Simulation summary

[PBEsol] Ta2NbHfN4 [Pmm2]: volume = 10.9 Å^3/atom
[AM05] tetragonal B2NP [I-42d], pressurized to 6 GPa: calculated E_gap = 2.21 eV